DFT results

compound; symmetry; case; theory; remark; result; measured
Li2CdSiSe4; I-4; -; rev-vdW-DF2; without LO-TO splitting; highest zone-center phonon frequency 396 cm⁻¹; -
Ta3Mo3Sb2; R32; -; r2SCAN+SOC; -; density of states within about 0.2 eV of the Fermi level 0.494 states/eV per atom; -
LaCu5; F-43m; -; PET-OMat-S (machine-learned potential); -; formation energy -0.11 eV per atom; LaCu5 (P6/mmm): formation enthalpy -75.7 kJ/mol (298 K)
Be2Cd3STe4; Imm2; at 4 GPa; HSE06 hybrid DFT; -; calculated smallest direct gap 1.999 eV; -
CuSnAs2; I-42d; -; SevenNet-0 (machine-learned potential); -; formation energy 0.00 eV per atom; -
CdHg2Zn3Te6; P3m1; -; r2SCANh; -; calculated band gap 0.89 eV; -
SrCaSn2O6; Amm2; -; rigid-ion Morse (force field); -; "transverse speed of sound in a polycrystal 3.537 km/s; elastic Debye temperature 501.6 K"; -
Sb2S2Se; R-3m; -; r2SCAN+D3(BJ); -; formation energy -0.27 eV per atom; -